Calculated properties

monoclinic AsInS (space group P2_1/m, #11) by r2SCAN + spin-orbit coupling (remark: The undoped crystal's own electrons and holes change the coefficient by 10 μV/K or more up to 10²⁰ per cm³ at 300 K, up to 10²⁰ at 600 K and up to 10²⁰ at 900 K, and the second set's often at heavier doping and lower temperature too. Those values, of which some even have their sign reversed, hang on the overlap, and on giving electrons and holes the same relaxation time. r2SCAN can close a real gap. HSE06 gives these bands no gap) => undoped Seebeck coefficient with scattering by density of states (300 K) 48 μV/K, undoped Seebeck coefficient with scattering by density of states (600 K) 48 μV/K, undoped Seebeck coefficient with scattering by density of states (900 K) 42 μV/K
triclinic C2H4LiNaO5 (space group P-1, #2) by r2SCAN+rVV10 => highest phonon frequency 3616 cm-1, highest longitudinal phonon frequency at gamma 3616 cm-1, mean phonon frequency 862 cm-1, Debye temperature of the mean phonon frequency 1654 K, widest phonon gap 1190 cm-1, zero point energy 160.3 meV/atom
monoclinic AsInTe3 (space group P2_1/m, #11) by r2SCAN + spin-orbit coupling (remark: The undoped crystal's own electrons and holes change the coefficient by 10 μV/K or more up to 10²⁰ per cm³ at 300 K, up to 10²¹ at 600 K and up to 10²¹ at 900 K, and the second set's often at heavier doping and lower temperature too. Those values, of which some even have their sign reversed, hang on the overlap, and on giving electrons and holes the same relaxation time. r2SCAN can close a real gap. HSE06 gives these bands a gap of 0.09 eV) => undoped Seebeck coefficient (300 K) 13 μV/K, undoped Seebeck coefficient (600 K) -31 μV/K, undoped Seebeck coefficient (900 K) -70 μV/K
rhombohedral LuRbSe2 (space group R-3m, #166), hole carriers by HSE06 + spin-orbit coupling => Seebeck coefficient at 900 K (doping 1e+18 per cm³) 603 μV/K, Seebeck coefficient at 900 K (doping 1e+19 per cm³) 406 μV/K, Seebeck coefficient at 900 K (doping 1e+20 per cm³) 220 μV/K, Seebeck coefficient at 900 K (doping 1e+21 per cm³) 89 μV/K